In2GaAsSb2 (P3m1), -1% uniaxial strain along [1-100] / PET-OMat-S (machine-learned potential) / wavenumber of the lowest-lying optical phonon at the Brillouin zone centre (negative if imaginary): 31.81 cm-1